DFT results

compound; space group; theory; hole mass (harmonic mean over directions) [m_e]
CsScSTe; R3m; r2SCAN; 0.388